Crystal & Space group & System & observed & Method & Remark & Result \\
\hline
SiGe & Imm2 & (100) surface, 3.9 Å film, hydrogen-capped & - & DFT (PBE) & doubtful: it includes the strain energy of another functional's geometry & surface energy relative to the bulk and H2 molecules 0.113 J/m² \\
LaB6 & #221 & neutral boron vacancy, 28 atoms/cell & - & DFT (PBEsol) & - & mean outward shift of the defect site's first shell of neighbours -0.024 Å; largest shift of a host atom 0.038 Å \\
AlAsN2O & #9 & substitutional mercury impurity at the aluminum site, 1/6 substitution & - & DFT (PBEsol) & - & net spin moment of the cell 1 μB; largest spin moment on one atom 0.235 μB \\
Pb3Cd2Te5 & #12 & - & - & DFT (PBE) & - & lowest optical phonon at the zone centre (negative if imaginary) 10.62 cm⁻¹ \\
(010)-oriented ordered Hf0.5Zr0.5O2 surface & #59 & thickness t = 3.6 Å & - & LAK & - & ionization energy 6.45 eV \\
Li2Se & #71 & substitutional zinc impurity at the lithium site, 12.5% Zn-doped, under +0.5% (110) epitaxial strain & - & PW91 & doubtful: the moment doesn't fit the electron count, so bands are partly filled on this k-mesh & calculated widest gap near the Fermi level 1.748 eV; calculated gap between filled and empty levels 0.000 eV \\
chalcopyrite CuGaSe2 & - & - & formation enthalpy = -316.6 kJ/mol & PET-OMat-S (machine-learned potential) & - & formation energy -0.47 eV per atom \\
ordered PbMo0.5W0.5O4 & #82 & - & - & DFT (PBEsol) & - & electron effective mass 1.09 electron masses \\
fcc Co & - & copper on a lattice site, 1/27 substitution & - & DFT (PBEsol) & - & density of states within about 0.4 eV of the Fermi level 1.129 states/eV per atom; spin polarisation near the Fermi level -64.91 %; net spin moment of the cell 42.18 μB; largest spin moment on one atom 1.694 μB \\
ordered W0.5Mo0.5Te2 & - & nanosheet & - & WC & - & density of states within about 0.4 eV of the Fermi level 0.251 states/eV per atom \\
Sr2CaO3 & #164 & substitutional hydrogen impurity at the oxygen site (next to 3 Ca and 3 Sr), -2.4% (0001) biaxial strain ({111} of the parent cubic lattice), 1 out of 12 replaced & - & r2SCAN meta-GGA & - & calculated widest gap near the Fermi level 3.723 eV; calculated gap between filled and empty levels 0.000 eV \\
(010)-oriented Fe5Co surface & #65 & thickness t = 6.0 Å & - & DFT (PBEsol) & - & surface energy 2.88 J/m² \\